r2SCAN+rVV10 on rescaled PBEsol geometries gives the A step (close-packed, with a square microfacet) on the N-ended (111) surface of TiN in Fm-3m (unreconstructed, one layer high, from the vicinal (335) surface with terraces 9.5 Å wide, second lowest-energy edge termination in PBEsol at midway chemical potentials, whose least coordinated atom is Ti with 3 neighbours, with 1.3 fewer N atoms per period than the crystal and its terraces would have) (remark: this method missed its lab check; a single point with large forces left, so relaxing it would change the energy; run without spin, though a magnetic state lies lower; the unreconstructed terrace may be unstable against steps) an E$_{step}$ per period (μ halfway between the pure-element limits) of -213 meV, a ledge energy per unit length at the centre of the chemical potential window set by the pure elements of -71.1 meV/Å, a formation energy per step period at the chemical potential of elemental titanium of -2940 meV and a formation energy per step period at the chemical potential of elemental nitrogen of 2515 meV.